With r2SCAN, we obtain for stannite Cu<sub>2</sub>CdSiTe<sub>4</sub> a computed energy gap of 0.73 eV.
Calculations on MgSc<sub>2</sub>Hf [P4/mmm, No. 123] with PBEsol (remark: without LO-TO splitting) yield a top zone-centre optical mode of 242 cm^-1.
With r2SCAN+SOC, we obtain for the (010) face of Ti<sub>3</sub>InN [C2/m, No. 12] (4.1 Å thick) an E<sub>vac</sub> − E<sub>F</sub> of 3.69 eV.
Calculations on VGa<sub>2</sub>O<sub>4</sub> [Imma, No. 74] with HSE06 yield a density of states within about 0.4 eV of the Fermi energy of 0.055 states/eV per atom and a highest spin magnetic moment among all atomic sites of 2.322 μB.